SiO₂ (amorphous, Si-CH₃ coverage 4.1 nm⁻²), Cl atom (bonded to Ta; Cl-Ta 2.31 Å; one of 4 alike) of intact adsorbed TaCl5, θ = 0.69 nm⁻²
functional: PBEsol ΔSCF on r2SCAN+rVV10 geometries
remark: not checked against measurements; one small patch, and a learned potential made the glass
Cl 2p3/2 CLS relative to gas-phase TaCl₅ (Cl bonded to Ta, averaged over 5 atoms): -1.86 eV

AlN(10-10), with one NH2 on each top Al and one H on each top N, Cl atom (bonded to Ti; one of 4 alike) of intact adsorbed TiCl4, coverage 1.08 per nm²
functional: PBEsol ΔSCF on r2SCAN+rVV10 geometries
remark: not checked against measurements
Cl 2p3/2 binding energy shift relative to Cl bonded to Ti in gas-phase TiCl₄: -3.65 eV

bare TiN(100), Cl atom (bonded to Ti of the surface) of reacted SiMeCl3 (split into CH3Cl2Si (on Ti) and Cl (on Ti)), coverage 0.86 per nm²
functional: RPBE ΔSCF on r2SCAN+rVV10 geometries
remark: not checked against measurements; other products may be lower
core-level Cl 2p3/2 binding-energy shift (relative to Cl bonded to Si in gaseous SiMeCl3, after adding the adsorbate-free surface's work function): -5.52 eV

clean (0001) surface of ruthenium, Cl atom (in Cl3Si; bonded to Si, and to Ru of the surface; one of 2 alike) of the adsorbed product of the step SiCl4 → SiCl3* + Cl*, θ = 0.99 nm⁻²
functional: r2SCAN ΔSCF on r2SCAN+rVV10 geometries
remark: not checked against measurements; the product may have lower forms
Cl 2p3/2 BE shift (after adding the work function of the surface without adsorbates, reference: Cl attached to Si in SiCl₄ vapor): -2.48 eV
Cl 2p3/2 BE shift, initial-state part (adsorbate-free surface WF added, reference: Cl bonded to Si in gas-phase SiCl₄): 0.46 eV
electronic relaxation part of the work-function-corrected chlorine 2p3/2 XPS shift vs. Cl attached to Si in SiCl₄ vapour (Φ of the adsorbate-free surface added): -2.94 eV

diamond (111) capped by a monolayer of H, one on each top C, Cl atom (in Cl3Hf; bonded to Hf; one of 3 alike) of the adsorbed product of the step C-H* + HfCl4 → C-HfCl3* + HCl, θ = 1.14 nm⁻²
functional: PBEsol ΔSCF on r2SCAN+rVV10 geometries
remark: not checked against measurements; the product may have lower forms
Cl 2p3/2 binding energy shift relative to Cl bonded to Hf in gas-phase HfCl₄: -2.29 eV

clean bixbyite In₂O₃(111) surface, Cl atom (in Cl4Ta; bonded to Ta, and to In of the surface; Cl-Ta 2.85 Å, Cl-surface In 2.52 Å) of reacted TaCl5 (split into Cl4Ta (on In and O) and Cl (on In)), θ = 0.56 nm⁻²
functional: r2SCAN ΔSCF on r2SCAN+rVV10 geometries
remark: not checked against measurements; other products may be lower
Cl 2p3/2 CLS relative to gas-phase TaCl₅ (Cl bonded to Ta, averaged over 5 atoms): -2.52 eV
initial-state part of the Cl 2p3/2 BE shift, referenced to Cl bonded to Ta in gaseous TaCl₅, mean over 5 such atoms: -1.43 eV
screening-induced part of the Cl 2p3/2 core-level shift relative to the average of 5 Cl atoms bonded to Ta in free TaCl₅ molecules: -1.09 eV

pristine (001) facet of C54-type TiSi₂, Cl atom (in CH3Cl2Si; bonded to Si, and to Ti of the surface; one of 2 alike) of reacted SiMeCl3 (split into CH3Cl2Si (on Si and Ti) and Cl (on Ti)), θ = 0.64 nm⁻²
functional: PBEsol ΔSCF on r2SCAN+rVV10 geometries
remark: not checked against measurements; the thin slab distorts; the surface is metastable, as it has a lower form; other products may be lower
core-level Cl 2p3/2 binding-energy shift (relative to Cl bonded to Si in gaseous SiMeCl3, after adding the adsorbate-free surface's work function): -2.30 eV

bare NiSi(010), in the setting Pnma, whose b is the shortest axis, Cl atom (bonded to Ge, and to Si of the surface) of intact adsorbed GeCl4, coverage 0.89 per nm²
functional: PBEsol ΔSCF on r2SCAN+rVV10 geometries
remark: not checked against measurements; the thin slab distorts; the surface is metastable, as it has a lower form; partly dissociated, with a bond stretched by over 18%; at best metastable, as a reacted form is lower
Cl 2p3/2 BE shift (after adding the work function of the surface without adsorbates, reference: Cl attached to Ge in GeCl₄ vapor): -2.66 eV

bare monoclinic ZrO2(-111), Cl atom (in Cl2Si; bonded to Si; one of 2 alike) of the adsorbed product of the step SiCl3* → SiCl2* + Cl* (earlier: Si2Cl6 dissociates at its bond to SiCl3; SiCl3 = trichlorosilyl), coverage 0.75 per nm²
functional: PBEsol ΔSCF on r2SCAN+rVV10 geometries
remark: not checked against measurements; the product may have lower forms
Cl 2p3/2 binding energy shift relative to Cl bonded to Si in gas-phase Si₂Cl₆: -1.98 eV

amorphous HfO₂ with 6.7 OH groups/nm², Cl atom (bonded to Hf of the surface) of reacted SiMe2Cl2 (split into C2H6ClSi (on O) and Cl (on Hf)), θ = 0.84 nm⁻²
functional: PBEsol ΔSCF on r2SCAN+rVV10 geometries
remark: not checked against measurements; one small patch, and a learned potential made the glass; other products may be lower
core-level Cl 2p3/2 binding-energy shift (relative to Cl bonded to Si in gaseous SiMe2Cl2): -2.96 eV

clean cubic TaN(100) in a distorted geometry, Cl atom (bonded to Ta of the surface; one of 2 alike) of reacted SOCl2 (split into OS (on Ta) and 2 × Cl (on Ta)), θ = 0.65 nm⁻²
functional: PBEsol ΔSCF on r2SCAN+rVV10 geometries
remark: not checked against measurements; the thin slab distorts; the surface is metastable, as it has a lower form; the slab is probably too thin, so it may be 0.4 eV off; other products may be lower
Cl 2p3/2 BE shift (after adding the work function of the surface without adsorbates, reference: Cl attached to S in SOCl₂ vapor): -4.66 eV

clean (100) surface of copper, Cl atom (bonded to 4 Cu of the surface) of reacted SiHCl3 (split into Cl2HSi (on Cu) and Cl (on Cu)), θ = 0.99 nm⁻²
functional: PBEsol ΔSCF on r2SCAN+rVV10 geometries
remark: not checked against measurements; other products may be lower
Cl 2p3/2 BE shift (after adding the work function of the surface without adsorbates, reference: Cl attached to Si in SiHCl₃ vapor): -3.22 eV